Computed values

InSiTe3 (R-3) by LAK → calculated LAK direct–fundamental gap difference 0.02 eV
wolframite-type InVO4 (P2/c) by LAK → calculated LAK direct–fundamental gap difference 0.00 eV